Task: estimate the PBEsol result for luzonite Al0.25Ga0.75As in P-43m.
Answer: calculated E_g (direct) 0.721 eV
In experiments on Al0.25Ga0.75As (alloy, F-43m), the band gap is 1.81 eV (film, 300 K, direct, reflectivity).

Task: estimate the GW (G₀W₀@PBE) result for rock-salt baria in Fm-3m.
Answer: calculated E_g (direct) 3.291 eV
As measured, it has a smallest direct gap of 3.98 eV (NaCl type, single crystal, 2 K, direct gap at X point).